First-principles data

The 99Ru Mössbauer spectrum of CuRuO(AsO4) (P-1) was studied in r²SCAN, where its average isomer shift relative to Ru metal equals -0.56 mm/s.